Formula, Case, Method, Remark, Change in electron barrier height at the top interface relative to the stoichiometric interface [eV]
ferroelectric o-phase (Pca21) ZrO₂ (001) layer between two grounded W (110) contacts, "8 cation planes thick, bcc W strained to fit the film, abrupt single-domain model, polarization counted from cubic fluorite, with 1/2 H added for each outermost cation at its top interface, polarized away from the top interface", r2SCAN+rVV10, not checked against measurements, -0.03
"shorted FeCAP made of (001)-oriented Pca21 ZrO₂ and (111)-oriented, titanium-terminated TiN electrodes", "8 cation planes thick, rock-salt TiN strained to fit the film, abrupt single-domain model, polarization counted from cubic fluorite, with 1/2 O added and 1/2 H added for each outermost cation at its top interface, polarized toward the top interface", RPBE on r2SCAN+rVV10 geometries, "not checked against measurements; a band edge is near the Fermi level in r2SCAN+rVV10, so carriers may spill into the film in the reference capacitor; electrons in the film probably pin an interface's barrier in the reference capacitor", 0.38